Simulation summary

DFT (PBEsol) run on ordered Si0.5Ge0.2Sn0.3 [Imm2], S_Ge center (next to 4 Sn), on 1 of 6 sublattice sites finished: electronic density of states near the Fermi level (within about 0.4 eV) = 0.110 states/eV per atom
hybrid DFT (HSE06) run on Al3NbRh2 [P4/mmm] finished: electronic density of states near the Fermi level (within about 0.2 eV) = 0.296 states/eV per atom
PET-OMat-S (machine-learned potential) run on LaTl2BiSe4 [P2/m] finished: ΘD (elastic) = 165.8 K
vdW-DF3-opt1 run on HfPtPd2, (100) film, about 10 Å thick ({110} on the underlying tetragonal axes), with Ag for the outermost Pd finished: theoretical bandgap energy = 0.00 eV
hybrid DFT (HSE06) run on Ag4CoSc5(110) [P4/mmm], thickness t = 4.6 Å finished: theoretical bandgap energy = 0.00 eV
DFT (PBEsol) run on In2Sc3Te6(110) [C2/m], thickness t = 17.8 Å finished: E_vac − EF = 4.75 eV
DFT (r2SCAN) run on CoHf5Zn4 [P4/mmm] finished: enthalpy of formation = -0.23 eV/atom
DFT (r2SCAN) run on CaFeMnSi2 [I-4m2], Cr_Fe center, on 1 of 5 sublattice sites finished: ΔE_sub = 0.31 eV